Compound & Space group & System & Functional & Result \\
\hline
monoclinic Al7 N8 Y1 & No. 8 & - & DFT-HSE06 & theoretical energy gap including spin-orbit interaction 4.56 eV; mass per unit volume 3.60 g/cm³; formation energy ΔE_cp relative to the most competing phases 150 meV per atom \\
chalcopyrite CuAlSe2 & I-42d & - & r2SCAN+rVV10 & formation energy from the elements -0.74 eV atom⁻¹ \\
orthorhombic O7 Sc2 Sn2 & No. 59 & - & DFT-r2SCAN & formation energy from the elements -2.63 eV atom⁻¹ \\
rhombohedral Cr1 O6 Sc3 & No. 148 & - & r2SCAN+U & modulus of elasticity in shear 87 GPa; E 227 GPa \\
orthorhombic Cu5 Ge2 & No. 63 & - & DFT-r2SCAN & plasma frequency anisotropy ω_p,mid/ω_p,max along the principal axes 0.96; flat-surface absorptance averaged over the solar spectrum 21 %; daylight transmittance at a film thickness of 200 nm 0.00 %; plasmonic figure of merit −ε′/ε″ at 555 nm 1.09; reflectivity R(λ = 555 nm) 67 %; reflectance contrast between polarisations at 555 nm 19 points \\
corundum-type Mg4Ta2O9 & P-3c1 & - & DFT-r2SCAN & mass per unit volume 6.22 g/cm³; formation energy ΔE_cp relative to the most competing phases -24 meV per atom; cohesive energy E_c 6.31 eV atom⁻¹ \\
cubic Pt1 Ti1 Zn2 & No. 216 & - & r2SCAN, from the optical spectrum & Drude plasma frequency 2.24 eV \\
CuCdAlTe3 & C2221 & (011) surface & DFT-r2SCAN & surface energy per unit area 0.35 J m-2 \\